{"compound": "tetragonal SrSnO3", "space_group": "I4/mcm", "method": "r2SCANh", "net magnetic moment μ [μ_B/atom]": 0.00}
{"compound": "ZB GaAs", "method": "HSEsol", "net magnetic moment μ [μ_B/atom]": 0.00}
{"compound": "RuPt3", "space_group": "P4/nmm, no. 129", "method": "DFT-r2SCAN", "net magnetic moment μ [μ_B/atom]": 0.00}
{"compound": "Nd2Sn2O7", "space_group": "Fd-3m", "method": "r2SCANh", "remark": "4f moments left out", "net magnetic moment μ [μ_B/atom]": 0.00}
{"compound": "BaSiN2", "space_group": "Cmce, no. 64", "method": "DFT-r2SCAN", "net magnetic moment μ [μ_B/atom]": 0.00}
{"compound": "SrNi6Ge4", "space_group": "P-6m2, no. 187", "method": "DFT-r2SCAN", "net magnetic moment μ [μ_B/atom]": 0.00}
{"compound": "Ti3Mo13", "space_group": "Amm2, no. 38", "method": "r2SCAN+rVV10", "net magnetic moment μ [μ_B/atom]": 0.00}
{"compound": "chalcopyrite CdGeP2", "space_group": "I-42d", "method": "r2SCAN+rVV10", "net magnetic moment μ [μ_B/atom]": 0.00}
{"compound": "Ag2CuAsS4", "space_group": "I-4, no. 82", "method": "r2SCAN+rVV10", "net magnetic moment μ [μ_B/atom]": 0.00}
{"compound": "ZrSnTe4", "space_group": "Cmc2_1, no. 36", "method": "DFT-r2SCAN", "net magnetic moment μ [μ_B/atom]": 0.00}
{"compound": "Ag2ZnIn2S5", "space_group": "Cm", "method": "DFT-r2SCAN", "net magnetic moment μ [μ_B/atom]": 0.00}
{"compound": "Sc2PbTe", "space_group": "R-3m, no. 166", "method": "r2SCAN+rVV10", "net magnetic moment μ [μ_B/atom]": 0.00}